{"formula": "SiO2 film on the Si(001) substrate in model 3", "case": "Si atom (bonded to 1 H at 1.48 Å and 3 Si at 2.31 to 2.33 Å; bonded to the added H; 2.1 Å into the Si from the interface) at a Si vacancy with added 3 H (charge 0; spin moment 1 μB; 3.3 Å into the Si from the interface) in a stack", "xc": "PBEsol ΔSCF on HSE06 geometries", "remark": "atoms' shifts narrowly missed their lab check; one small model of the interface; the frozen core made Si's shifts 12% too large in test molecules", "Si 2p binding energy shift due to initial-state effects, relative to the line averaged over the silicon interior before the defect is introduced [eV]": -0.52, "final-state contribution to the Si 2p core-level shift relative to the mean line inside defect-free Si [eV]": 0.31}